trigonal BeCaSSe (P3m1) by PBEsol+D3(BJ) -> electron band mass 0.27 m_e
cubic NNi₃Sn (Pm3̄m), (111) biaxial strain, ε = -1.5% by PBEsol+DMFT -> largest long-lived d-shell local moment in the paramagnetic state 0.066 μB, maximum equal-time d-shell moment 1.015 μB, effective mass enhancement 1.298
KAgF2 (P63/mmc), +3% biaxial strain in the (11-20) plane by vdW-DF-cx -> cell volume per atom 17.1 Å³ per atom
cassiterite (O₂Sn), -3% (110) biaxial strain, out-of-plane dimension fixed by DFT (PBEsol) -> strain energy per atom 41.77 meV/atom, average in-plane stress (σ_xx + σ_yy)/2 (tensile > 0) -19.21 GPa
tetragonal CdIn₂Sr₃ (P4/mmm) by DFT (PBEsol) (remark: without LO-TO splitting) -> maximum zone-center phonon frequency (no LO-TO splitting) 114 1/cm
triclinic AlGaMgSe₃Te (P1) by DFT (LDA) -> calculated band gap 1.67 eV
Ca2Fe3CoSi2P2 (C2) by DFT (r2SCAN) -> calculated density 4.873 g/cm³, average nearest-neighbor distance ⟨d_NN⟩ 2.364 Å, lattice parameter along the a axis 5.450 Å, unit cell dimension b 9.745 Å, lattice parameter c 5.450 Å, conventional unit cell angle β 90.08 deg
rhombohedral ordered In₀.₂₅Ga₀.₅Al₀.₂₅As (R3m) by DFT (r2SCAN) -> lowest zone-center optical phonon frequency (negative if imaginary) 44.09 1/cm, average κ_L at 300 K 20.26 W/m·K, lattice contribution to the thermal conductivity normal to the c axis at 300 K 23.70 W/m·K, isotropic average of the lattice thermal conductivity tensor at 300 K in the absence of isotopic disorder 20.48 W/m·K